First-principles data

1. MgGeZn2SO3 in Pmm2: TASK calculated band gap 3.58 eV
2. Hf2GeN4 in I-42d, uniaxially strained by +2.4% along [001]: DD-RSH-CAM calculated band gap 3.20 eV